Computed values

the [Fe(C3H3O4)(H2O)5]⁺ cation in water (octahedral, quintet, ligand bound by 1 carboxyl O, protonated at carboxyl O; ligand, in any protonation state: malonate) was studied in ωB97M-V/SMD//B3LYP-D4 with 12 explicit outer waters, where its total intrinsic atomic orbital charge on the outer waters equals 0.34 e.
Within ωB97M-V/SMD//B3LYP-D4 with 12 explicit outer waters, [Ru(C10H13N2O8)(H2O)](aq) (octahedral, doublet, ligand bound by 2 amine N and 3 carboxyl O, protonated at carboxyl O; ligand, in any protonation state: ethylenediaminetetraacetate) is found to have a total intrinsic atomic orbital charge on the outer waters of -0.10 e.